r2SCAN+rVV10 predicts that the polar Pca2₁ phase of Hf0.25Zr0.75O2 with 12.5 cat.% Ga and compensating vacancies on 3.12% of O sites (stress-free, one Zr21Hf7Ga4O62 SQS, monodomain, 1 = long axis, 3 = polarization direction with fluorite as the nonpolar reference) (remark: the polar phase is strongly distorted) has a clamped-ion piezoelectric constant e33 of 0.44 C/m², an internal-strain part of the piezoelectric constant e33 of -1.86 C/m² and a clamped-ion elastic constant C33 of 432 GPa. r2SCAN+rVV10 gives wurtzite GaN with Cr on 4.17% of the cation sites (stress-free, one quasi-random Ga46Cr2N48 cell, single domain) (remark: the gap is narrow, which makes responses unsure) a clamped-ion piezoelectric constant e33 of -0.86 C/m², an internal-strain part of the piezoelectric constant e33 of 1.73 C/m² and a clamped-ion elastic constant C33 of 457 GPa.